According to r²SCAN-D4//ωB97X-D3(BJ), the gas-phase ligand exchange Cu(iPr-amd) + AlH3 → CuH + AlH2(iPr-amd) (iPr-amd: N,N'-diisopropylacetamidinate) (remark: not checked against measurements) has a ΔH$_{r}$(T = 298 K) of -154.9 kJ/mol.